Simulation summary

r2SCAN+rVV10 gives BaTiSe$_{3}$ (space group P6$_{3}$/mmc) a total magnetic moment per atom of 0.00 μ_B/atom.